{"formula": "amorphous ternary oxide containing indium and zinc in a mole ratio of 1 to 1", "case": "O atom (of those within 4 Å) whose 1s level changes most at an O vacancy holding one H (charge +1)", "xc": "r2SCAN ΔSCF", "remark": "not checked against measurements; a learned potential made the glass; some sites include a lasting rearrangement of the glass", "scatter (1σ) of the core-level O 1s binding-energy shift (over 12 sites) [eV]": 0.26}
{"formula": "amorphous ternary oxide containing gallium and zinc in a mole ratio of 2 to 1", "case": "O atom (of those within 4 Å) whose 1s level changes most at an O vacancy holding one H (charge -1; with two electrons trapped on metals)", "xc": "r2SCAN ΔSCF", "remark": "not checked against measurements; a learned potential made the glass; some sites include a lasting rearrangement of the glass; most sites are probably less stable than at charge +1", "scatter (1σ) of the core-level O 1s binding-energy shift (over 6 sites) [eV]": 0.56}
{"formula": "amorphous mixed oxide of indium, gallium and zinc in the atomic proportions 1:2:1", "case": "O atom (of those within 4 Å) whose 1s level changes most at interstitial H (charge -1)", "xc": "LAK ΔSCF on r2SCAN geometries", "remark": "not checked against measurements; a learned potential made the glass; most sites include a lasting rearrangement of the glass; most sites probably have a lower form", "scatter (1σ) of the core-level O 1s binding-energy shift (over 15 sites) [eV]": 0.39}
{"formula": "amorphous In-Ga-Zn oxide (In:Ga:Zn = 3:1:2)", "case": "O atom (of those within 4 Å) whose 1s level changes most at an O vacancy (charge +2)", "xc": "r2SCAN ΔSCF", "remark": "not checked against measurements; a learned potential made the glass; some sites include a lasting rearrangement of the glass", "scatter (1σ) of the core-level O 1s binding-energy shift (over 21 sites) [eV]": 0.41}
{"formula": "amorphous ternary oxide containing indium and gallium in a mole ratio of 1 to 5", "case": "O atom (of those within 4 Å) whose 1s level changes most at interstitial H (charge -1)", "xc": "r2SCAN ΔSCF", "remark": "not checked against measurements; a learned potential made the glass; some sites include a lasting rearrangement of the glass; most sites probably have a lower form", "scatter (1σ) of the core-level O 1s binding-energy shift (over 8 sites) [eV]": 0.38}
{"formula": "amorphous In-Ga oxide (In:Ga = 2:1)", "case": "O atom (of those within 4 Å) whose 1s level changes most at interstitial H (charge -1)", "xc": "HSE06 ΔSCF on r2SCAN geometries", "remark": "not checked against measurements; a learned potential made the glass; some sites include a lasting rearrangement of the glass; most sites probably have a lower form", "scatter (1σ) of the core-level O 1s binding-energy shift (over 8 sites) [eV]": 0.36}